Simulation summary

Nb3Pt(110) contact on RbYS2(10-14)
functional: r2SCAN+rVV10 with HSE06 band edges
remark: this method failed a lab check: a barrier's change between two metals on one substrate
Φ_Bn: 0.574 eV
Φ_Bp: 2.65 eV

Ta3Mo–amorphous ZrO2 interface
functional: r2SCAN
remark: a learned potential made the glass; this method failed a lab check: effective work function on HfO₂
metal gate effective work function: 4.00 eV

Ag3Sn(001) contact on La2SiO5(10-1)
functional: r2SCAN+rVV10 with HSE06 band edges
remark: this method failed a lab check: a barrier's change between two metals on one substrate
Φ_Bn: 2.89 eV
Φ_Bp: 3.35 eV

MoS2/SnS heterobilayer
functional: r2SCAN+rVV10 with HSE06 band edges
remark: this method failed a lab check: barrier for holes
hole barrier from SnS into MoS2: 0.989 eV